pseudobrookite-type magnesium dititanate, W_Mg, 1 out of 6 by r²SCAN (remark: doubtful) → substitution energy E_sub 5.00 eV
Ti₂CrRh₂CoAl₂ in P-4m2, No. 115, Ru_Rh (site 1 of 2), 1 out of 8 by PBEsol (remark: doubtful) → substitution energy E_sub 0.46 eV
Sc₄Ir₂PdZn in R-3m, No. 166, Ag_Zn, 1 out of 4 by PBEsol (remark: doubtful) → substitution energy E_sub 0.22 eV
TiSi3C4 in Amm2, Hf substituting for Ti, 1 in 6 by LDA (remark: doubtful: it includes the strain energy of another functional's geometry) → substitution energy E_sub 0.53 eV
cesium strontium trifluoride in Pm-3m, No. 221, Ba_Sr, 1 out of 8 by LDA (remark: doubtful: it includes the strain energy of another functional's geometry) → substitution energy E_sub 0.95 eV
Pb₇HgTe₈ in Pmmm, No. 47, Bi_Te (site 1 of 5), 1 out of 16 by PBEsol → substitution energy E_sub 1.34 eV
InGa₅N₅As in Cm, No. 8, Si_Ga (site 2 of 5), 1 out of 15 by r²SCAN → substitution energy E_sub 0.11 eV
Ti3InN in Cmmm, S substituting for N, 1 in 6 by PBEsol → substitution energy E_sub 1.80 eV
TiSnTaSe₆ in P3m1, No. 156, Al_Sn, 1 out of 4 by HSE06+D3(BJ) → substitution energy E_sub -1.19 eV
cubic BaNbO₃, Rh_Nb, 1 out of 7 by MACE-MPA-0 (machine-learned potential) → substitution energy E_sub 3.98 eV
Mg2YPd5 in I4/mmm, Cd substituting for Mg, 1 in 8 by rMS-RPBEl (remark: doubtful: it includes the strain energy of another functional's geometry) → substitution energy E_sub 0.63 eV
CrTiWN₃ in P3m1, No. 156, Ni_Cr, 1 out of 4 by PBEsol → substitution energy E_sub 2.09 eV
beryllium selenide in P4/nmm, No. 129, I_Se, 1 out of 16 by rVV10 → substitution energy E_sub 2.55 eV
Zr2InN in P63/mmc, S substituting for N, 1 in 8 by LDA (remark: doubtful: it includes the strain energy of another functional's geometry) → substitution energy E_sub 1.80 eV
NbCrP in P31m, No. 157, Cl_P (next to 6 Cr and 3 Nb), 1 out of 9 by PET-OMat-S (machine-learned potential) → substitution energy E_sub 3.80 eV
Cd3HgSeTe3 in P3m1, As substituting for Te (next to 4 Cd), 1 in 12 by HSE06 (remark: doubtful: it includes the strain energy of another functional's geometry) → substitution energy E_sub 1.79 eV
MgCo4Ga3 in R-3m, In substituting for Ga (8-fold site), 1 in 12 by r²SCAN (remark: doubtful: two programs disagree under PBEsol) → substitution energy E_sub 1.29 eV
body-centered cubic vanadium metal, Ti_V, 1 out of 32 by PET-OMAD-S (machine-learned potential) → substitution energy E_sub 0.27 eV
Sr₂CaRuO₆ in P2₁/c, No. 14, Ir_Ru, 1 out of 4 by PET-OMat-S (machine-learned potential) → substitution energy E_sub 0.69 eV
Ba₃NF₃ in P2₁/m, No. 11, P_N, 1 out of 4 by r2SCAN+D3(BJ) → substitution energy E_sub -0.52 eV
Ti₂TaSb in P4₂/mmc, No. 131, Nb_Ta, 1 out of 8 by MS-PBEl (remark: doubtful: it includes the strain energy of another functional's geometry) → substitution energy E_sub -0.30 eV
Cu₂GaAlTe₄ in I-4, No. 82, Sn_Al, 1 out of 4 by r2SCAN+D3(BJ) (remark: doubtful: it includes the strain energy of another functional's geometry) → substitution energy E_sub 1.62 eV
MgLa₃AlS₇ in P6₃, No. 173, Se_S (site 3 of 3), 1 out of 14 by optB88-vdW (remark: doubtful: it includes the strain energy of another functional's geometry) → substitution energy E_sub 0.67 eV
Cu2HgSnTe4 in I-42m, Zn substituting for Hg, 1 in 4 by r²SCAN → substitution energy E_sub -0.61 eV
Ti₂Nb₂CN₃ in P4mm, No. 99, S_N (site 3 of 3), 1 out of 12 by LDA (remark: doubtful: it includes the strain energy of another functional's geometry) → substitution energy E_sub 3.78 eV
LaCu2Sb2Se2O4 in I4/mmm, Li substituting for Cu, 1 in 8 by r2SCAN+rVV10 → substitution energy E_sub -1.44 eV
AlB2-type yttrium diboride in P6/mmm, No. 191, Ca_Y, 1 out of 8 by PBEsol → substitution energy E_sub 1.67 eV
LuTlS₂ in R-3m, No. 166, Cd_Tl, 1 out of 7 by r²SCAN → substitution energy E_sub 1.32 eV
Ta₃AlC₂ in P6₃/mmc, No. 194, vanadium-for-Ta substitution (3-fold site), 1 out of 24 by SOGGA11 (remark: doubtful: it includes the strain energy of another functional's geometry) → substitution energy E_sub 0.21 eV
BaSr₄InAl₅ in P-6m2, No. 187, Ga_Al (3-fold site), 1 out of 20 by PBEsol → substitution energy E_sub -0.50 eV
La-438 in I4/mmm, No. 139, Fe_Ni (site 1 of 2), 1 out of 6 by HSE06 (remark: doubtful: it includes the strain energy of another functional's geometry) → substitution energy E_sub -3.89 eV
Ga₇P₃As₃Sb in R3m, No. 160, Sn_Ga (site 5 of 7), 1 out of 21 by r2SCAN+D3(BJ)-ATM+SOC (remark: doubtful: it includes the strain energy of another functional's geometry) → substitution energy E_sub 1.67 eV